r²SCAN run on MgNiO3(0001) slab in R-3, 9.0-Å-thick slab finished: surface energy = 0.91 J/m2
r²SCAN run on RbBeF3(0 0 1) slab in P212121, 12.5-Å-thick slab finished: surface energy = 0.16 J/m2